First-principles data

Q: What does HSE06 hybrid DFT give for Pt9Ge5As (Pm) (dopants close together)?
A: The D(E) averaged from about 0.4 eV below to about 0.4 eV above EF is 0.299 states/eV per atom.